crystal & system & theory & remark & ⁶⁷Zn quadrupolar coupling constant C_Q [MHz] & EFG tensor asymmetry \\
\hline
amorphous InGaZnO4 & Zn atom (bonded to 4 O at 1.93 to 2.03 Å) (the higher in coupling of 2 such), non-defective cell, melt-quench realization 8 & r2SCAN & such values missed their lab check; a learned potential made the glass & 16.7 & 0.39 \\